Calculated properties

* amorphous SiO$_{2}$ surface with OSiMe3 and OH coverages of 2.1 and 2.1 nm⁻², respectively, etch step (*O)3Si(OSi(CH3)3) + HF(g) → (*O)3SiF + Si(CH3)3(OH)(g) (HF replacing OSi(CH3)3), Si site with initial Si-O bond lengths of 1.59, 1.61, 1.65 and 1.65 Å, cleavage of the 1.59 Å bond, 1.45 nm² surface cell: r²SCAN+rVV10 (remark: one patch of a glass that a learned potential made; one site of one small amorphous model) length of the new Si-F bond in the product 1.57 Å
* Cl/Si(100)-(2×1) with Cl-Si-Si-Cl dimers, etch step (*Si)2(*SiCl)Si• + XeF2(g) → (*Si)2(*SiCl)SiF + XeF(g) (the dangling bond taking F from XeF2), A$_{cell}$ = 1.18 nm²: r²SCAN+rVV10 length of the new Si-F bond in the product 1.60 Å